DFT results

## ordered Mg$_{0.5}$Zn$_{0.5}$Se$_{0.75}$Te$_{0.25}$ (space group P3m1)
BEEF-vdW results
hole mass (harmonic mean over directions): 0.465 m_e

## ScMn$_2$Ge$_4$ (space group I4/mmm)
GGA-PBEsol results
remark: doubtful: the cell is unstable against strain in DFT
elastic constant C11: 113.2 GPa
elastic constant C12: 140.4 GPa
elastic constant C13: 42.50 GPa
elastic constant C33: 182.7 GPa
elastic constant C44: -3.99 GPa

## HfZrPtS$_6$ (space group Cm), in the HfZrPtSe$_6$ lattice
r2SCAN+rVV10 results
mean distance to the nearest neighbour: 2.490 Å
mean distance from the S site to its 3 nearest neighbours: 2.533 Å

## W$_3$Si$_5$C$_8$ (space group P3m1)
GGA-PBEsol results
formation energy: 0.18 eV/atom

## WNb$_2$S$_4$Se$_2$ (space group P3m1)
r2SCAN+D3(BJ) results
theoretical band gap: 0.00 eV

## Ir$_4$HgTl$_3$ (space group P4/mmm)
r²SCAN results
remark: doubtful
density of states within about 0.2 eV of the Fermi level: 0.467 states/eV per atom

## Hg$_5$BeSe$_5$Te (space group Pmm2)
r²SCAN results
theoretical band gap: 0.00 eV

## A15 Cr$_3$Rh (space group Pm$\bar{3}$n), (001)-plane biaxial strain: +0.5%
HISS results
volume: 12.0 Å³/atom

## Sc$_4$HfCd$_5$ (space group P4/mmm)
GGA-PBEsol results
lowest optical phonon at the zone centre (negative if imaginary): 51.82 cm⁻¹

## La$_6$IrO$_{12}$ (space group R$\bar{3}$)
HSE results
magnetic moment: 0.05 μB/atom

## Y$_2$Pd$_5$Si$_2$ (space group P4/mmm)
rev-vdW-DF2 results
volume: 17.0 Å³/atom

## Al$_2$CS (space group I$\bar{4}$2d)
DFT-LDA results
theoretical smallest direct gap: 1.556 eV

## Pb$_3$MgS$_4$ (space group P4/mmm), (001)-plane biaxial strain: +1%
HSE results
electron effective mass: 0.17 m_e

## Mo8Cr (space group I4/mmm)
GGA-PBEsol results
lowest optical phonon at the zone centre (negative if imaginary): 145.9 cm⁻¹

## Pr2O2S (space group P-3m1), +1% biaxial strain in the (11-20) plane
GGA-PBEsol results
magnetic moment: 0.80 μB/atom

## ordered LaAu$_2$ZnAl$_{0.5}$Ga$_{0.5}$ (space group C222), shear strain of +1.8% between the [100] and [010] directions
r²SCAN results
remark: doubtful: the k-mesh, or the interpolation on it, may be too coarse
shortest distance from La to its first shell of neighbours: 3.340 Å

## Sr2PtO4 (space group Cmmm)
DFT-LDA results
remark: doubtful: it includes the strain energy of another functional's geometry
formation energy: -2.18 eV/atom

## Y$_2$GaAl$_4$Si (space group Amm2)
GGA-PBEsol results
density of states within about 0.2 eV of the Fermi level: 0.231 states/eV per atom

## Rb$_3$NbSe$_3$Te (space group Cmc2$_1$), Cm-ordered, unlike-pair fraction 40%
PET-OMAD-S+D3(BJ) (machine-learned potential) results
formation energy: -0.95 eV/atom

## TaNb$_2$MoCo$_8$ (space group P3m1), pressurized to 2.5 GPa
HISS results
remark: doubtful: the cell isn't fully relaxed
magnetic moment: 1.64 μB/atom

## ordered ScRu$_2$Ga$_{0.5}$In$_{0.5}$ (space group P4/mmm)
vdW-DF2 results
volume: 17.1 Å³/atom

## KSc$_2$NbO$_6$ (space group R3)
HSE results
theoretical smallest direct gap: 5.202 eV
median energy of the optical transitions: 9.861 eV

## ordered CaMg$_{0.5}$Hg$_{0.5}$As$_2$ (space group I$\bar{4}$m2), in the Ba$_2$MgHgAs$_4$ lattice
mBEEF results
density of states within about 0.2 eV of the Fermi level: 0.235 states/eV per atom

## Rh$_5$Cu$_2$ (space group Immm), -1.2% strain applied along the [001] axis
GGA-PBEsol results
energy relative to the unstrained cell: 1.867 meV/atom
uniaxial stress, positive in tension: -3.766 GPa